DFT results

Q: What does GGA-PBE give for cubic Mo<sub>6</sub>Mn<sub>6</sub>C (space group Fd-3m, No. 227)?
A: The largest spin moment on one atom is 0.690 μB.